First-principles data

According to r2SCAN, RbLiOsO4 (space group I-4) has a calculated smallest direct gap including spin–orbit coupling (SOC) of 1.31 eV.
According to r2SCAN, rhombohedral RhAuSe₂ (space group R3̄m, No. 166) has a calculated smallest direct gap including spin–orbit coupling (SOC) of 1.09 eV.